Calculated properties

r²SCAN gives the zinc hafnium nitride ZnHfN<sub>2</sub> in R-3m, No. 166 a volumetric mass density of 8.19 g/cm³, a ΔE vs. competing phases of 99 meV/atom and an E<sub>coh</sub> of 5.43 eV atom⁻¹. r²SCAN predicts that Sr5Ge3 in I4/mcm has a volumetric mass density of 4.14 g/cm³, a ΔE vs. competing phases of 7 meV/atom, an E<sub>coh</sub> of 3.24 eV atom⁻¹ and a total density of states (TDOS) at E<sub>F</sub> of 0.25 per eV per atom. r²SCAN gives the iridium gallium silicide Ir<sub>2</sub>Ga<sub>2</sub>Si in Pbcn, No. 60 a volumetric mass density of 12.26 g/cm³, a ΔE vs. competing phases of 54 meV/atom, an E<sub>coh</sub> of 5.46 eV atom⁻¹ and a total density of states (TDOS) at E<sub>F</sub> of 0.05 per eV per atom. PBEsol gives Ac<sub>3</sub>Mg<sub>3</sub>Ni<sub>2</sub>Zn intermetallic in P-62m, No. 189 a volumetric mass density of 7.20 g/cm³ and a total density of states (TDOS) at E<sub>F</sub> of 0.66 per eV per atom. r²SCAN predicts that C<sub>3</sub>LuPbTaZr<sub>2</sub> in P6<sub>3</sub>mc, No. 186 has a volumetric mass density of 10.41 g/cm³, a ΔE vs. competing phases of 28 meV/atom, an E<sub>coh</sub> of 6.97 eV atom⁻¹ and a total density of states (TDOS) at E<sub>F</sub> of 0.27 per eV per atom. r²SCAN gives Al2SeS in R3m a volumetric mass density of 2.82 g/cm³, a ΔE vs. competing phases of 25 meV/atom and an E<sub>coh</sub> of 4.08 eV atom⁻¹. PBEsol predicts that Al<sub>2</sub>Ca<sub>3</sub>Hf<sub>7</sub>Te<sub>5</sub>Y<sub>2</sub> in I4/mmm, No. 139 has a volumetric mass density of 7.96 g/cm³, a ΔE vs. competing phases of 28 meV/atom and a total density of states (TDOS) at E<sub>F</sub> of 0.49 per eV per atom. r²SCAN+rVV10 predicts that Sn2GeI6 in Fdd2 has a volumetric mass density of 5.00 g/cm³ and an E<sub>coh</sub> of 2.59 eV atom⁻¹. r²SCAN predicts that AsCa<sub>4</sub>HfS<sub>23</sub>Sc<sub>7</sub>Zr<sub>4</sub> in P1, No. 1 has a volumetric mass density of 3.21 g/cm³, a ΔE vs. competing phases of 7 meV/atom and an E<sub>coh</sub> of 5.49 eV atom⁻¹. r²SCAN gives RaSm<sub>50</sub> intermetallic in I4/m, No. 87 (non-spin-polarized) a volumetric mass density of 7.37 g/cm³ and a total density of states (TDOS) at E<sub>F</sub> of 1.244 per eV per atom. r²SCAN+rVV10 predicts that La2Pa in I4/mmm has a volumetric mass density of 9.16 g/cm³, a ΔE vs. competing phases of 137 meV/atom, an E<sub>coh</sub> of 4.97 eV atom⁻¹ and a total density of states (TDOS) at E<sub>F</sub> of 1.02 per eV per atom. r²SCAN predicts that YScGa<sub>4</sub> intermetallic in Imm2, No. 44 has a volumetric mass density of 6.03 g/cm³, a ΔE vs. competing phases of 41 meV/atom, an E<sub>coh</sub> of 3.91 eV atom⁻¹ and a total density of states (TDOS) at E<sub>F</sub> of 0.51 per eV per atom.